Calculated properties

Crystal	Symmetry	Functional	Remark	Electron band mass [m_0]
Al4PAs3	Cc, No. 9	DFT (LDA)	doubtful	0.32
TiYAl2O6	I-42m	PBEsol+U	-	1.29